Computed values

Crystal; Symmetry; Case; Functional; Remark; Substitutional energy [eV]
Y3Sc2InN6; Cm, No. 8; carbon atom occupying a nitrogen lattice site (next to 2 In, 3 Sc and 1 Y), 1 of 12 replaced; r²SCAN; -; 3.66
ferroelectric LiNbO3; -; germanium atom occupying a niobium lattice site, 1 of 8 replaced; BLYP; doubtful: it includes the strain energy of another functional's geometry; 7.28